HSE06@PBE gives a freestanding sheet of LaYGeI2 a computed direct band gap of 0.991 eV.